| crystal | space group | method | remark | mixing energy relative to BeO and BeS in the P63mc structure [meV/atom] |
|---|---|---|---|---|
| Be4SO3 | Cm | LDA | doubtful: it includes the strain energy of another functional's geometry | 282.5 |